First-principles data

| Compound | Space group | Case | Functional | Remark | Result |
|---|---|---|---|---|---|
| reaction Ni(CH2CHCH2)(Cp)* → Ni(CH2CHCH2)* + (Cp)* on Ni/Si-terminated NiSi(111) precovered with 2.6 H per nm² | - | 1.16 nm² cell | rev-vdW-DF2 | this method missed its lab check on clean surfaces' barriers; the layer rearranges into a higher form than its reference, and a lower one may exist; the barrier may be too high, as the path starts above the reactants' lowest state; DFT didn't follow the whole path | reaction barrier measured from the adsorbed reactant 0.58 eV |
| α-cristobalite SiO2(101) with 4.9 single silanols per nm² | - | band of the skeletal bend at CH bonded to two C and Ru (mixed with the bend of CH bonded to two C and Ru; skeletal bend at Ru bonded to five C and two O; the higher in wavenumber of 2 such; one mode per cell) at the reacting site before the step O-Ru(EtCp)* + N2H4 → O-Ru(NHNH2)* + EtCpH (earlier: Ru(EtCp)(dmpd) binds at O-H and loses dmpd as Hdmpd; dmpd = 2,4-dimethylpentadienyl), 1.6 nm² cell | r2SCAN+rVV10 | not checked against measurements | IR intensity per cell from the dynamic dipole normal to the surface 0.1 km/mol |
| the reaction Ir(C2H4)2(Cp)* → Ir(C2H4)(Cp)* + C2H4* on Ir(211) | - | - | rev-vdW-DF2 | this method missed its lab check; an adsorbate's ring lies on the surface, and has nearly left its metal; it probably has a faster way to split; only an estimate, as no saddle converged; further bonds break past the saddle | reaction barrier measured from the adsorbed reactant 0.29 eV |
| monoclinic HfO2 | P21/c | vacancy of Hf next to interstitial H, net spin 0 μB at charge +1 and 1 μB at charge 0, in a metastable form at charge +1 | HISS | may be a broken-symmetry spin state; the host also self-traps holes; from an extrapolated curve; such barriers missed their lab check, and real ones can be far lower | classical hole-capture energy barrier from the crossing of the configuration-coordinate curves, initial charge 0 0.08 eV; Marcus barrier for hole capture in charge state 0 0.08 eV |
| cubic Cu | Fm-3m, no. 225 | pair of substitutional Ni and P atoms on the Cu sublattice, 108-site supercell, 2.29 Å apart, on lattice sites 2.53 Å apart, sharing 4 host neighbours | DFT-r2SCAN | this method missed its lab check on indium's pairs in Cu and Ag | E_bind (> 0 attractive, < 0 repulsive) 0.152 eV |
| interstitial H near the interfaces of the ZrO2/SiO2 stack on Si(001) | - | 2.0 Å into the amorphous ZrO2 from interface 3, the second interface of SiO2 with ZrO2, bonded to 1 O at charge +1, bonded to 2 Zr at charge -1 | HISS | one site in one model; not converged with the cell's size; its depth differs with its charge; the same calculation in HSE06 missed its lab check | +1/-1 CTL with respect to the VBM of Si 0.65 eV |
| trivalent Si center back-bonded to two N atoms and one O atom near the Si(001)/Si2N2O interface | - | 3.4 Å into the amorphous Si2N2O from interface 2, total charge 0, reaction: Si• + HF → Si-F + H | DFT-HSE06 | one path at one site in one model; the released atom ends up bonded, not free; an end point may not be fully relaxed; more than one step, with one saddle converged; the path dips below its start; the reactants have a lower arrangement; not checked against measurements | forward reaction barrier 1.16 eV |
| amorphous In-Ga-O with In:Ga = 1:1 | - | In atom (bonded to 5 O; 3.30 Å from the defect) at an O vacancy holding two H (charge 0; as two H on metals; the missing O was bonded to 3 Ga; nearest metals Ga at 1.6 Å, Ga at 2.1 Å, Ga at 2.4 Å, In at 3.3 Å and Ga at 3.4 Å) | DFT-r2SCAN | such values missed their lab check, which had only other elements; a learned potential made the glass; includes a lasting rearrangement of the glass | ¹¹⁵In NMR quadrupolar coupling parameter C_Q -172 MHz; EFG asymmetry parameter η 0.71 |
| CdSe | P63mc | wurtzite structure, in tension along [10-10], other stresses relaxed | DFT-r2SCAN | - | E_strain at tensile strain ε = 1% 0.4 meV per atom; E_strain at tensile strain ε = 2.5% 2.4 meV per atom; E_strain at tensile strain ε = 5% 9.8 meV per atom; E_strain at tensile strain ε = 7.5% 22.0 meV per atom; E_strain at tensile strain ε = 10% 38.9 meV per atom; E_strain at tensile strain ε = 12.5% 60.2 meV per atom |
| an O vacancy with added 2 H near the interface of Al2O3 on Ga-terminated GaAs(001) | - | 0.1 Å into the amorphous Al2O3 from interface 1, the upper cation-terminated (001) face of GaAs against Al2O3 | DFT-HSE06 | one site in one model; not checked against measurements | EB (positive = exothermic binding) from 2 atomic H, same charge -1 on both sides of the reaction 4.59 eV |
| cubic AlSb | F-43m, no. 216 | Au_Al at the Al core of the 30° Shockley partial dislocation, Burgers vector 1/6⟨112⟩, line along ⟨110⟩, glide plane (111), core structure: glide set, with its core atoms paired along the line, one defect per 17.5 Å of line | dielectric-dependent r2SCAN hybrid on r2SCAN geometries | the same calculation in r2SCAN missed its lab check in Si | defect–dislocation binding energy at midgap EF, q = 0 at the core and q = -2 in the bulk, positive for attraction 0.85 eV |
| ZnO(0001) (wurtzite, hydroxylated, 5.6 bridging OH/nm²) | - | surface O atom (bonded to Zn, and to Ga of the adsorbate; accepting an H bond from O; 0.6 Å above the adsorbate-free surface's top heavy atom) beside the adsorbed product of the step O-H* + Ga(NMe2)3 → O-Ga(NMe2)2* + HNMe2, coverage 0.92 per nm² | PBEsol ΔSCF on r2SCAN+rVV10 geometries | its lab check passed, but had no case like this; the slab has an unscreened polarization field; the slab's own field lowers the top's lines by roughly 0.2 eV against the substrate's; the product may have lower forms | O 1s core ionization energy (relative to the vacuum level of the surface with no adsorbate, calibrated using one experimental peak) 532.27 eV; O 1s CLS relative to the substrate component -1.26 eV |
| Hf0.5Zr0.5O2 + 12.5 at.% Al (cation basis), orthorhombic Pbca, antipolar, with 3.12% of O sites empty to balance the dopant charge | - | clamped to the polar phase's (001) plane at +2% biaxial strain, in its own lowest orientation, one quasi-random Hf14Zr14Al4O62 cell | DFT-PBEsol | not checked against measurements | total energy referenced to the monoclinic film 94.7 meV per formula unit |
| the aqueous equilibrium [Sn(H2PO4)(OH)3(H2O)2] ⇌ [Sn(HPO4)(OH)3(H2O)2]⁻ + H⁺ | - | ligand, in any protonation state: phosphate | r2SCAN-D4/SMD//B3LYP-D4 with 12 explicit outer waters | the same calculation in ωB97M-V/SMD missed its lab check; the method's mean absolute error on like measurements is 2.6 log units | acid dissociation constant (pKa) at 25 °C 1.5 |
| hydroxylated m-ZrO2(-111) at a bridging OH coverage of 4.5 nm⁻² | - | surface Zr atom (bonded to 6 O, and to Cl of the adsorbate; 1.2 Å below the adsorbate-free surface's top heavy atom) beside intact adsorbed TaCl5, coverage 0.75 per nm² | HSE06 ΔSCF on r2SCAN+rVV10 geometries | its lab check passed, but had no case like this; its calibration, in a metal, may not carry over; a bond of the surface opens; less sure for a transition metal in a compound | Zr 3d5/2 core ionization energy (relative to the vacuum level of the surface with no adsorbate, calibrated using one experimental peak) 186.68 eV |
| clean (110) surface of GaP | - | reaction H2Se(g) → SeH* + H* (dissociative adsorption; SeH goes to the Ga atom and H to the P atom) at two bonded surface atoms (bare Ga and bare P), 1.25 nm² cell | HSE06-D3(BJ)//r2SCAN+rVV10 | not checked against measurements | energy change on reactant adsorption (adsorbed minus separated) -1.11 eV; product energy relative to the isolated reactants -1.57 eV |